DFT results

r2SCAN on HSE06 geometries run on β-Ga₂O₃ in C2/m, monoclinic, complex formed by a substitutional iron impurity at the gallium site and a substitutional zinc impurity at the gallium site, charge +1, spin 3/2, on the Ga site with 4 O at a mean 1.84 Å and the Ga site with 6 O at a mean 2.00 Å, about C1 symmetry, nucleus: Ga with 6 O at 1.91 to 2.11 Å, 3.09 Å from the atom with the most spin (remark: the ground state is unsure; the isotropic part lacks core polarization; in a test radical the isotropic part was over 25% off the all-electron value) finished: isotropic ⁶⁹Ga hyperfine coupling a = 6.15 MHz, axial ⁶⁹Ga hyperfine coupling b (A∥ = a + 2b) = 1.06 MHz
DD-PBE0 on HSE06 geometries run on alpha-GaN, complex formed by a substitutional sulfur impurity at the nitrogen site and a gallium vacancy, charge 0, spin 1, about C1 symmetry, nucleus: Ga with 4 N at 1.92 to 1.95 Å, 1.94 Å from the atom with the most spin (remark: the isotropic part lacks core polarization) finished: isotropic ⁶⁹Ga hyperfine coupling a = -46.1 MHz, axial ⁶⁹Ga hyperfine coupling b (A∥ = a + 2b) = 1.59 MHz